Simulation summary

Task: estimate the ωB97M-V//ωB97X-D3(BJ) result for the gas-phase silylation Ni(tmeda)Cl2 + SiH4 → Ni(tmeda)(SiH3)Cl + HCl (tmeda: tetramethylethylenediamine).
Answer: tunneling factor κ from the Eckart model at 100 °C for the triplet pathway's highest transition state 1, tunneling factor κ from the Eckart model at 200 °C for the triplet pathway's highest transition state 1, tunneling factor κ from the Eckart model at 300 °C for the triplet pathway's highest transition state 1 and tunneling factor κ from the Eckart model at 400 °C for the triplet pathway's highest transition state 1

Q: What does G0W0@ωB97X-D3(BJ)//ωB97X-D3(BJ) give for gaseous CuCp(SMe2) (name: (cyclopentadienyl)(dimethyl sulfide)copper) (remark: not checked against measurements)?
A: The vertical ionization energy from occupied level 1 (counted from the HOMO, degenerate levels as one) is 7.0 eV, the vertical ionization energy from occupied level 2 (counted from the HOMO, degenerate levels as one) is 8.7 eV, the vertical ionization energy from occupied level 3 (counted from the HOMO, degenerate levels as one) is 9.1 eV, the vertical ionization energy from occupied level 4 (counted from the HOMO, degenerate levels as one) is 9.3 eV, the vertical ionization energy from occupied level 5 (counted from the HOMO, degenerate levels as one) is 9.5 eV and the vertical ionization energy from occupied level 6 (counted from the HOMO, degenerate levels as one) is 10.6 eV.